We ran r2SCAN on ordered Mg$_{0.8}$Zn$_{0.2}$Se (I4/m) and found that its conduction-band effective mass is 0.34 m₀. We ran r2SCAN on Zr$_{2}$AgIn (Cmmm) and found that its unit-cell parameter a is 4.438 angstrom, its cell parameter along the b axis is 4.435 angstrom, its c-axis length is 8.459 angstrom, its density ρ is 8.082 g/cm³, its average nearest-neighbor distance ⟨d$_{NN}$⟩ is 3.038 angstrom and its avg. distance from In to its 12 NNs is 3.125 angstrom. We ran r2SCAN on Al$_{5}$Sn (Cmmm) and found that its density ρ is 3.942 g/cm³, its average nearest-neighbor distance ⟨d$_{NN}$⟩ is 2.815 angstrom, its unit-cell parameter a is 4.189 angstrom, its cell parameter along the b axis is 12.71 angstrom, its c-axis length is 4.014 angstrom and its average Al-site bond length (12 nearest neighbors) is 2.924 angstrom. When K2AuBi (Cmcm) is calculated with LDA, the volume is 32.0 Å³ per atom. When Ba2MnO3 (Immm) is calculated with LDA, the calculated band gap is 0.00 eV. We ran r2SCAN on MgSn$_{2}$S$_{3}$ (I4/mmm) and found that its calculated minimum direct energy gap is 0.937 eV. When Ba4BiAsO8 (Cmmm) is calculated with BEEF-vdW, the conduction-band effective mass is 0.51 m₀. When LaZn$_{2}$P$_{2}$ (I4/mmm) (on the lattice of LaCu2P2) is calculated with PET-OMat-S (machine-learned potential) (remark: without LO-TO splitting), the highest optical phonon frequency at Γ is 303 cm^-1. We ran LDA on HfSe (I4$_{1}$md) (remark: without LO-TO splitting) and found that its highest optical phonon frequency at Γ is 234 cm^-1. When TiMoCo$_{6}$ (P4/mmm) is calculated with PBEsol, the lowest zone-center optical phonon frequency (negative if imaginary) is 176.0 cm^-1. When Y$_{2}$CN$_{2}$O$_{2}$ (P6$_{3}$/mmc) (+2.25% uniaxial strain along [0001]) is calculated with PET-OMat-S (machine-learned potential), the volume is 14.2 Å³ per atom. When Cs2ZnGeTe4 (I-42m) is calculated with evGW0@PBEsol, the calculated minimum direct energy gap is 2.397 eV.